Q: What does PBEsol give for Nb2ZrPb3O9 (P4mm, No. 99) (under uniaxial strain of +1.6% in the [001] direction, other dimensions fixed)?
A: The electronic density of states near the Fermi level (within about 0.4 eV) is 0.293 states/eV per atom, the ΔE vs. the undeformed cell is 2.832 meV atom⁻¹ and the uniaxial normal stress (compression negative) is 3.988 GPa.

Q: What does PBEsol give for Al2Co9Ni (P-3m1, No. 164) (at 2.5 GPa)?
A: The electronic density of states near the Fermi level (within about 0.4 eV) is 1.240 states/eV per atom, the spin polarization near the Fermi level is -66.48 % and the maximum local spin moment is 1.766 μ_B.

Task: estimate the PBEsol result for SnAlCuMn (P4mm, No. 99) (+3.6% biaxial strain parallel to (001)).
Answer: electronic density of states near the Fermi level (within about 0.4 eV) 0.670 states/eV per atom, maximum local spin moment 2.305 μ_B, ΔE vs. the undeformed cell 7.900 meV atom⁻¹ and average in-plane stress (tensile positive) 1.666 GPa

Q: What does PBEsol give for TaHf2 (P3m1, No. 156) (lattice parameters set to Ti2Ta values)?
A: The electronic density of states near the Fermi level (within about 0.4 eV) is 1.282 states/eV per atom.

Task: estimate the PBEsol result for WVSn2S8 (C2/m) (-0.75% uniaxial strain along [010]).
Answer: electronic density of states near the Fermi level (within about 0.4 eV) 0.476 states/eV per atom, ΔE vs. the undeformed cell 0.183 meV atom⁻¹ and uniaxial normal stress (compression negative) -0.223 GPa

Task: estimate the r²SCAN+D3(BJ) result for Ti4Se3Te5 (Pm).
Answer: electronic density of states near the Fermi level (within about 0.4 eV) 0.337 states/eV per atom

Q: What does LDA give for Ag2Li4BiSb (P4/nmm) (+1% uniaxial strain along [100])?
A: The electronic density of states near the Fermi level (within about 0.4 eV) is 0.174 states/eV per atom, the ΔE vs. the undeformed cell is 0.301 meV atom⁻¹ and the uniaxial normal stress (compression negative) is 0.779 GPa.

Q: What does optB88-vdW give for Bi2Y2PCl (P3m1, No. 156)?
A: The electronic density of states near the Fermi level (within about 0.4 eV) is 0.668 states/eV per atom.

Q: What does r²SCAN+rVV10 give for Ta3CS2 (Amm2, No. 38)?
A: The electronic density of states near the Fermi level (within about 0.4 eV) is 0.448 states/eV per atom.

Task: estimate the PBE result for Ti5Hf2N7 (Immm, No. 71) (-1.2% biaxial strain parallel to (001)).
Answer: electronic density of states near the Fermi level (within about 0.4 eV) 0.378 states/eV per atom

Task: estimate the r²SCAN result for Hf5InN6 (C2/m).
Answer: electronic density of states near the Fermi level (within about 0.4 eV) 0.235 states/eV per atom

Q: What does LDA give for WNb3S7Se (P3m1) (remark: doubtful)?
A: The electronic density of states near the Fermi level (within about 0.4 eV) is 0.536 states/eV per atom.

Task: estimate the BLYP result for MoReO6 (Imma, No. 74) (at 4.5 GPa).
Answer: electronic density of states near the Fermi level (within about 0.4 eV) 0.180 states/eV per atom

Q: What does r²SCAN give for VNaS2 (C2/m, No. 12) (+4.5% biaxial strain parallel to (001)) (remark: doubtful: the cells may be in different spin or electronic states, so their differences needn't come from the stated change)?
A: The electronic density of states near the Fermi level (within about 0.4 eV) is 0.476 states/eV per atom and the maximum local spin moment is 1.802 μ_B.

Q: What does PBE give for NbSi2C3 (P3m1, No. 156) (lattice parameters set to TiSi2C3 values) (remark: doubtful: the average over energy may be far from the value at the Fermi level itself, and can even change the other way)?
A: The electronic density of states near the Fermi level (within about 0.4 eV) is 0.279 states/eV per atom.

Task: estimate the PBEsol result for ZrMo3Fe3Si6 (Cmm2) (at 20 GPa) (remark: not the ground state).
Answer: electronic density of states near the Fermi level (within about 0.4 eV) 0.673 states/eV per atom, spin polarization near the Fermi level -6.19 % and maximum local spin moment 1.747 μ_B

Q: What does PBEsol give for Ti6TaZrSi8 (Pmm2, No. 25) (at 8 GPa)?
A: The electronic density of states near the Fermi level (within about 0.4 eV) is 0.553 states/eV per atom.

Task: estimate the PBEsol result for Zr2HfN3 (C2/m, No. 12) (under uniaxial strain of -3% in the [001] direction, other dimensions fixed).
Answer: electronic density of states near the Fermi level (within about 0.4 eV) 0.304 states/eV per atom, ΔE vs. the undeformed cell 16.78 meV atom⁻¹ and uniaxial normal stress (compression negative) -15.84 GPa

Q: What does GFN1-xTB (tight binding) give for Mo2WNbS8 (Cm, No. 8) (under uniaxial strain of +2.4% in the [010] direction, other dimensions fixed) (remark: doubtful: the average over energy may be far from the value at the Fermi level itself, and can even change the other way)?
A: The electronic density of states near the Fermi level (within about 0.4 eV) is 0.364 states/eV per atom.

Task: estimate the r²SCAN result for MoP (P6_3/mmc, No. 194).
Answer: electronic density of states near the Fermi level (within about 0.4 eV) 0.413 states/eV per atom

Task: estimate the vdW-DF-cx result for Mo3TaS7Te (Cm, No. 8) (-1.5% biaxial strain parallel to (100)) (remark: doubtful).
Answer: electronic density of states near the Fermi level (within about 0.4 eV) 0.280 states/eV per atom

Q: What does r²SCAN+rVV10 give for ordered Hf0.25Zr0.75Se2 (R-3m, No. 166) (under +1.8% shear between [0001] and [1-100])?
A: The electronic density of states near the Fermi level (within about 0.4 eV) is 0.311 states/eV per atom.

Task: estimate the PBEsol result for In6N5P (P3m1, No. 156) (-1.6% biaxial strain parallel to (0001)).
Answer: electronic density of states near the Fermi level (within about 0.4 eV) 0.075 states/eV per atom, ΔE vs. the undeformed cell 6.226 meV atom⁻¹ and average in-plane stress (tensile positive) -3.551 GPa

Q: What does LDA (VWN) give for TaNbN2 (P-6)?
A: The electronic density of states near the Fermi level (within about 0.4 eV) is 0.128 states/eV per atom.